DFT results

PET-OMat-S+D3(BJ) (machine-learned potential) gives C14H14N4O6 [P-1] (at 3 GPa) a minimum optical phonon frequency ω_min at the Γ point (imaginary modes negative) of 68.62 cm⁻¹.

rev-vdW-DF2 gives LaPtPb2Si [I4mm] a minimum optical phonon frequency ω_min at the Γ point (imaginary modes negative) of 35.40 cm⁻¹.

DFT (PBEsol) predicts that SrLaFe2O5 [P4/mmm] has a minimum optical phonon frequency ω_min at the Γ point (imaginary modes negative) of 80.36 cm⁻¹.

r2SCAN meta-GGA gives Co5Al4Sn [P4/mmm] a minimum optical phonon frequency ω_min at the Γ point (imaginary modes negative) of 77.72 cm⁻¹.

DFT (PBEsol) predicts that La3RuGa2Zn3 [P-62m] has a minimum optical phonon frequency ω_min at the Γ point (imaginary modes negative) of 52.17 cm⁻¹.

DFT (PBEsol) gives Co2NiSn [P4/mmm] (remark: doubtful: it relaxed to a cell whose proportions differ from the given one's by over 8%) a minimum optical phonon frequency ω_min at the Γ point (imaginary modes negative) of 111.3 cm⁻¹.

PET-OMat-S (machine-learned potential) gives Co2ZnSn4 [R-3m] a minimum optical phonon frequency ω_min at the Γ point (imaginary modes negative) of 62.01 cm⁻¹.

HSE06 hybrid DFT gives LuCuP2 [P4/nmm] a minimum optical phonon frequency ω_min at the Γ point (imaginary modes negative) of -240.8 cm⁻¹.

r2SCAN meta-GGA gives Si [C2/m] (+1.2% biaxial strain in the (010) plane) a minimum optical phonon frequency ω_min at the Γ point (imaginary modes negative) of 102.0 cm⁻¹.

MACE-MPA-0 (machine-learned potential) gives Ta2Rh2In [I4/mmm] a minimum optical phonon frequency ω_min at the Γ point (imaginary modes negative) of 69.88 cm⁻¹.

PET-OMat-S (machine-learned potential) predicts that Co5PtAl6 [Cmmm] has a minimum optical phonon frequency ω_min at the Γ point (imaginary modes negative) of 115.6 cm⁻¹.

SevenNet-0 (machine-learned potential) predicts that CoPdSi [P4/nmm] has a minimum optical phonon frequency ω_min at the Γ point (imaginary modes negative) of 99.88 cm⁻¹.